Crystal; Space group; System; Theory; Remark; Result
amorphous InGaO_x (In/Ga = 1/1); -; "In atom (bonded to 5 O; 2.80 Å from the defect) at interstitial H (charge +1; as a hydroxyl; nearest metals Ga at 2.4 Å, Ga at 2.7 Å, In at 2.8 Å, In at 2.8 Å and In at 2.8 Å)"; DFT (r2SCAN); "not checked against measurements; a learned potential made the glass; without the cell's charged background, about 0.2 eV higher per unit of positive charge; with the core hole its sign may differ"; "initial-state indium 1s core-electron binding energy minus its mean value in the film without defects 0.07 eV; initial-state In 1s core-level binding energy shift relative to the same atom in the defect-free structure 0.20 eV"
alpha-quartz silica; -; nitrogen atom occupying an oxygen lattice site complexed with a sodium interstitial defect, charge -1, spin 1/2, about C1 symmetry, nucleus: O with 2 Si at 1.63 Å, 4.08 Å from the atom with the most spin; hybrid DFT (HSE06); this charge is never the stable one; "isotropic hyperfine interaction with the oxygen-17 nucleus -11.1 MHz; anisotropic part b of the ¹⁷O hyperfine interaction (A∥ = a_iso + 2b) -0.79 MHz; ¹⁷O nuclear quadrupole coupling e²Qq/h -5.41 MHz; η_EFG 0.31; spin-up minus spin-down electron count in the atom's Voronoi cell 0.019 electrons; s contribution to the site's PAW-sphere spin magnetisation 0.001 electrons"
interstitial H near the interface of nitrided SiO2 on Si(110); -; interface 1, 9.4 Å deep in Si, 2 bonded Si neighbours when charged +1, 1 when charged -1; HISS; "one site in one model; shallow levels aren't counted; its depth differs with its charge"; "q(EF = E_VBM), Si 1 e; stable defect charge at the n-type limit of the Si gap (EF = E_CBM) -1 e"
monoclinic hafnium oxide; -; copper atom occupying a hafnium lattice site, q = -2 (1 unpaired electron), Cu off its site, free-carrier scattering excluded, directional average; PBEsol (partly with r2SCAN force constants) + T-matrix and Boltzmann transport; "the same calculation in r2SCAN missed its lab check on dopants that give free carriers; the defect's scattering is probably a little low; leaves out scattering by the defect's spin or reorientation; the host's anharmonic force constants fit less well than usual"; "defect concentration for a 10% reduction in lattice thermal conductivity at room temperature 3.3e+19 per cm³; defect concentration for a 50% reduction in lattice thermal conductivity at room temperature 4.9e+20 per cm³"
non-crystalline Si3N4 with areal densities of 4.3 fluorine atoms/nm² and 4.3 NH groups/nm²; -; etch step (*N)2(*NH)SiF + H2O(g) → (*N)(*NH)SiF(OH) + *NH (H2O breaking the Si-N back bond (to *N)), cleavage of the 1.84 Å bond of the Si initially coordinated by F at 1.59 Å and N at 1.69, 1.80 and 1.84 Å, cell area 1.16 nm²; r2SCAN+rVV10; "one patch of a glass that a learned potential made; one site of one small amorphous model; the surface is metastable, as it has a lower form"; "position of the slab's highest filled level prior to reaction, with the vacuum level set to zero -6.24 eV; E_LUMO − E_vac of the slab before reaction -2.20 eV; Δμz per cell (TS − initial surface, z pointing out of the surface) 0.15 e Å; Hirshfeld charge on the reacting N atom at the transition state -0.35 e"
amorphous In-Ga-Zn oxide (In:Ga:Zn = 2:1:2); -; "O atom (bonded to 3 In and 1 Ga; 3.24 Å from the defect) at an O vacancy holding two H (charge +2; as one H on metal and a hydroxyl; the missing O was bonded to 3 In and 1 Zn; nearest metals Zn at 1.9 Å, In at 2.1 Å, In at 2.2 Å, Ga at 3.7 Å and In at 3.8 Å)"; LAK on r2SCAN geometries; "such values missed their lab check; a learned potential made the glass"; C_Q(¹⁷O) -4.20 MHz
amorphous In-Ga-Zn oxide (In:Ga:Zn = 2:3:1); -; "O atom (bonded to 1 Ga and 2 Zn; 3.01 Å from the defect) at interstitial H (charge +1; as a hydroxyl; nearest metals Ga at 2.6 Å, Zn at 2.6 Å, In at 2.7 Å, In at 2.7 Å and In at 2.7 Å)"; DFT (r2SCAN); "not checked against measurements; a learned potential made the glass; the structure isn't a minimum in HSE06; includes a lasting rearrangement of the glass; without the cell's charged background, about 0.2 eV higher per unit of positive charge; with the core hole its sign may differ"; "initial-state oxygen 1s core-electron binding energy minus its mean value in the film without defects -0.59 eV; initial-state O 1s core-level binding energy shift relative to the same atom in the defect-free structure 0.23 eV"
the reaction Ir(C2H4)2Cp(g) + 2 H2(g) → Ir(s) + 5/6 CpH(g) + 11/6 C2H4(g) + 7/6 CH4(g); -; -; r2SCAN+rVV10//rev-vdW-DF2; this method missed its lab check, putting depositions too far uphill; "electronic energy of reaction -1.51 eV; reaction free energy at 200 °C with each gas at 1 bar -2.17 eV; reaction free energy at 300 °C with each gas at 1 bar -2.35 eV; reaction free energy at 400 °C with each gas at 1 bar -2.51 eV"
net deposition reaction Mo(PF3)6 (g) + 4 SiHCl3 (g) -> MoSi2 (s) + 2 SiCl4 (g) + 6 PF3 (g) + 4 HCl (g); -; -; RPBE//rev-vdW-DF2; this method missed its lab check, putting depositions too far uphill; "electronic energy of reaction 3.51 eV; reaction free energy at 200 °C with each gas at 1 bar -1.97 eV; reaction free energy at 300 °C with each gas at 1 bar -3.01 eV; reaction free energy at 400 °C with each gas at 1 bar -4.03 eV"
HfZrO4 (HZO); Pc; gallium atom occupying a hafnium lattice site complexed with a tungsten atom occupying a hafnium lattice site, polar orthorhombic phase, Hf and Zr in alternate (001) planes, charge 0, spin 1/2, about C1 symmetry, nucleus: Zr with 7 O at 2.06 to 2.27 Å, 3.39 Å from the atom with the most spin; DD-PBE0 on HSE06 geometries; "hardly checked against measurements for such a metal; the isotropic part is numerically unsure by about 3 MHz; the isotropic part lacks core polarization"; isotropic component of the ⁹¹Zr hyperfine tensor -8.81 MHz
one added water molecule, intact or split into two hydroxyls, in amorphous Ga-Zn oxide (Ga:Zn = 1:2); -; at a site beside a void where it rests at charge 0 as two hydroxyls, with O bonded to Ga at 1.86 Å, Ga at 1.88 Å, and O bonded to Zn at 2.01 Å, Zn at 2.06 Å, Zn at 2.07 Å; hybrid DFT (HSE06); "a learned potential made the glass; not checked against measurements, and a related check on crystals missed; one site in one model; includes a lasting rearrangement of the glass"; dissociation energy ΔE_diss (intact molecule → two hydroxyls) -0.23 eV
clean Cu(111); -; "band of the bend of CH bonded to two C and Cu (mixed with the C-C stretch of CH bonded to two C and Cu; the 4th highest in wavenumber of 8 such; 2 modes per cell) at the reacting site after the step RuCp2 → Ru(C5H5)* + C5H5*, supercell cross-section 0.9 nm²"; r2SCAN+rVV10; the product may have lower forms; relative contribution of the named vibration to the band 34 %
Al substituting for Si near the SiO2/Al0.25Ga0.75N interfaces on both polar faces; -; depth 1.3 Å in a-SiO2 from interface 2 with the N face (000-1) of Al0.25Ga0.75N, site with 1 N and 3 O neighbours; HISS; "one site in one model; involves a charge at which the stack's own anions bond to each other; the same calculation in HSE06 missed its lab check"; effective electron correlation energy, U_eff, of the defect in charge state 0 -0.21 eV
polar o-ZrO2 with 6.25% of the cations replaced by Ce; -; (111) epitaxial film, biaxial strain of +1%, alloy modelled by one Zr30Ce2O64 SQS, spatially uniform switching by oxygen transit through the metal planes, via Pbcm; DFT (LDA); "the same calculation in r2SCAN+rVV10 missed its lab check; real films switch at far lower fields"; "Ec (intrinsic, max. path slope, forward) 15.0 MV/cm; intrinsic switching field from the maximum slope of the energy path, backward 15.8 MV/cm"
an extra Ir atom in amorphous Na2Si2O5; -; Fermi level at mid-gap; DD-PBE0 on r2SCAN geometries; "not checked against measurements; a learned potential made the glass; an electronic state is unsure"; stable charge state q 2 e
diffusion of the pair of substitutional Cl and a vacancy on Si sites along the Σ5 (210)[001] symmetric tilt grain boundary in fluorite NiSi2; -; -; DFT-PBEsol; not checked against measurements; "Em along [001] 2.18 eV; Em along [1-20] 2.18 eV; minimum migration barrier over directions, relative to the bulk value 0.57 eV; migration barrier in the easiest direction minus the bulk's, plus the segregation energy -0.64 eV"
V2AlC (vanadium aluminum carbide); P63/mmc; bismuth atom occupying a vanadium lattice site; DFT (r2SCAN); not checked against measurements; solution energy of Bi relative to bulk Bi and bulk V 6.56 eV
4H-silicon carbide; -; ruthenium interstitial defect, spin-polarized, total moment 1 μB at charge state -1 and 0 μB at charge state -2; DFT (r2SCAN); such values missed their lab check; "structural relaxation energy of the q = -1 state from the atomic positions of the q = -2 state 0.50 eV; Huang–Rhys factor on the q = -1 potential energy surface, starting from the q = -2 structure 17; effective vibrational quantum ħΩ at charge -1 along the generalized coordinate Q between charge states -1 and -2 26 meV; structural relaxation energy of the q = -2 state from the atomic positions of the q = -1 state 0.53 eV; Huang–Rhys factor on the q = -2 potential energy surface, starting from the q = -1 structure 14; effective vibrational quantum ħΩ at charge -2 along the generalized coordinate Q between charge states -1 and -2 34 meV"
zinc-blende indium phosphide; -; beryllium atom occupying an indium lattice site, in the q = -1 charge state; DFT (r2SCAN); -; "average partial charge from Bader analysis of 4 phosphorus atoms 2.2 Å away from the defect center -1.03 e; average partial charge from Bader analysis of 11 indium atoms 4.1 Å away from the defect center 0.81 e; average partial charge from Bader analysis of 4 phosphorus atoms 4.9 Å away from the defect center -0.83 e"
Ti2AlN; P63/mmc; Hf migration by the vacancy mechanism, on Al's site, paired with a vacancy of Al; PBEsol on r2SCAN geometries; "not checked against measurements; an upper bound; activation energies built on it missed their lab check"; "barrier to migration parallel to the (001) plane 0.80 eV; highest saddle-point energy for solute jumps, relative to the most stable solute–vacancy pair 0.50 eV"
ZnSe (F-43m) with I on 3.12% of the Se sites (6.9×10²⁰ cm⁻³); -; periodic array of neutral dopants, at the undoped r2SCAN lattice, no spin-orbit coupling; TASK on r2SCAN geometries; not checked against measurements; "Fermi velocity relative to that of the undoped band, corrected for supercell zone folding 1; unfolded spectral weight at the Fermi level 96 %; I-projected weight of the band at EF 1.0 %; percentage contribution of the replaced atom to the undoped band at the Fermi level 1.7 %"
O-site C with added H close to the a-HfO2/a-InGaZnO4 interface; -; a-InGaZnO4 side of interface 2, d = 1.0 Å; hybrid DFT (HSE06); "one site in one model; not checked against measurements"; "detachment energy of hydrogen as a free atom, with the charge state staying at 0 2.33 eV; detachment energy of hydrogen as a free atom, with the charge state staying at -1 3.64 eV"
interstitial C near the SiO2/4H-SiC interfaces on both polar faces; -; 2.1 Å into the amorphous SiO2 from interface 1, the Si face, (0001), of 4H-SiC against SiO2, bonded to 1 O at charge +2, bonded to 1 H + 1 O + 1 Si at charge -1; hybrid DFT (HSE06); "one site in one model; a metastable level; the defect moves or rebonds away from this site; this method missed its lab check"; "thermodynamic transition level ε(+1/0) relative to the 4H-SiC valence band maximum 0.30 eV; EC − ε(+1/0) of 4H-SiC 2.83 eV; ε(+1/0) − E_VBM, a-SiO2 2.57 eV; E_CBM(a-SiO2) − ε(+1/0) 4.90 eV"
La2O3(0001) (hexagonal, hydroxylated, 10.0 OH/nm²); -; "O atom (in CHO2; bonded to C, and to La of the surface; accepting an H bond from O) of the adsorbed product of the step OH* + HCOOH → O2CH* + H2O, 0.83 nm⁻² coverage"; r2SCAN ΔSCF on r2SCAN+rVV10 geometries; "its lab check passed, but had no case like this; one of several forms of this termination; the surface is metastable, as it has a lower form; the substrate's O line converged slowly; the product may have lower forms"; initial-state contribution to the O 1s core-level shift relative to the substrate peak 2.22 eV